Computed values

Formula & Space group & Method & Result \\
\hline
Ta3Co3C & Fd-3m & r2SCAN meta-GGA & site-projected magnetic moment of Ta -0.03 μB \\
CdUMoO6 & P42nm & r2SCAN+U & n-type DOS effective mass 4.9 m_0; effective density of states at the conduction band edge at 300 K 2.7e+20 cm⁻³; E(next same-spin CB) − E(lowest CB) 0.04 eV; separation between E_c↑ and E_c↓ 0.19 eV; hole mass 2.1 m_0; valence band DOS mass 1.6 m_0 \\
Sc2Fe3Ru & R-3m & r2SCAN meta-GGA & average Bader volume per Sc atom 11.1 Å^3; average Bader volume per Fe atom 15.6 Å^3; average Bader volume per Ru atom 21.9 Å^3 \\
BaIrSn5 & P4/mmm & r2SCAN meta-GGA & density of states at the Fermi energy including spin-orbit interaction 0.29 per eV per atom \\
Zr3Sn4Sb2 & C2 & r2SCAN meta-GGA & average Bader volume per Zr atom 16.6 Å^3; average Bader volume per Sn atom 25.2 Å^3; average Bader volume per Sb atom 27.2 Å^3 \\
NiCrO4·H2O & C2/c & r2SCAN+U & n-type DOS effective mass 4.5 m_0; effective density of states at the conduction band edge at 300 K 2.4e+20 cm⁻³; E(next same-spin CB) − E(lowest CB) 0.17 eV; hole mass 3.0 m_0; valence band DOS mass 5.3 m_0; N_V (300 K) 3e+20 cm⁻³ \\
L12 PdPt3 & - & r2SCAN meta-GGA & formation energy -0.03 eV/atom \\
Ca5Si2N6 & C2/c & r2SCAN meta-GGA & average Bader volume per Ca atom 12.9 Å^3; average Bader volume per Si atom 3.5 Å^3; average Bader volume per N atom 18.8 Å^3 \\